HfN (space group Fm-3m), Mo randomly substituted for Hf, 24% of Hf sites, equivalent to 12.0 per 100 total lattice sites by DFT (PBEsol) => shortest distance from Mo to the nearest Mo 2.74 Å, shortest distance from Mo to the nearest Hf 2.81 Å, shortest distance from Mo to the nearest N 2.09 Å, shortest distance from Hf to the nearest Hf 2.98 Å, shortest distance from Hf to the nearest N 2.10 Å, shortest distance from N to the nearest N 2.90 Å